Computed values

When MgHgSn2AsP3 [P1] is calculated with SCAN (remark: doubtful: it includes the strain energy of another functional's geometry), the mixing enthalpy with respect to I4̄ MgHgSn₂As₄ and I4̄ MgHgSn₂P₄ is 2.112 meV/atom.